- NiHfS2 in P3m1, temperature: 600: scattering in proportion to the density of states in r²SCAN with spin-orbit coupling Seebeck coefficient without doping at 600 K, with scattering in proportion to the density of states 132 μV/K
- Cu2SiS3 in Imm2, temperature: 600: scattering in proportion to the density of states in r²SCAN with spin-orbit coupling Seebeck coefficient without doping at 600 K, with scattering in proportion to the density of states -297 μV/K
- BiTeI in No. 156, temperature: 600, bands: hse06: Boltzmann transport with scattering in proportion to the density of states (r²SCAN's bands fitted to HSE06's, with spin-orbit coupling) Seebeck coefficient without doping at 600 K, with scattering in proportion to the density of states -262 μV/K
- PbTe in P63/mmc, temperature: 600, bands: hse06: Boltzmann transport with scattering in proportion to the density of states (r²SCAN's bands fitted to HSE06's, with spin-orbit coupling) Seebeck coefficient without doping at 600 K, with scattering in proportion to the density of states -10 μV/K
- SmH3 in No. 139, temperature: 600: scattering in proportion to the density of states in r²SCAN with spin-orbit coupling Seebeck coefficient without doping at 600 K, with scattering in proportion to the density of states -106 μV/K
- As2TeSe2 in No. 166, temperature: 600: scattering in proportion to the density of states in r²SCAN with spin-orbit coupling Seebeck coefficient without doping at 600 K, with scattering in proportion to the density of states -98 μV/K
- Ca2RuH4 in No. 139, temperature: 600, bands: hse06: Boltzmann transport with scattering in proportion to the density of states (r²SCAN's bands fitted to HSE06's, with spin-orbit coupling) Seebeck coefficient without doping at 600 K, with scattering in proportion to the density of states -141 μV/K
- Ca2PtH4 in I4/mmm, temperature: 600, bands: hse06: Boltzmann transport with scattering in proportion to the density of states (r²SCAN's bands fitted to HSE06's, with spin-orbit coupling) Seebeck coefficient without doping at 600 K, with scattering in proportion to the density of states 4 μV/K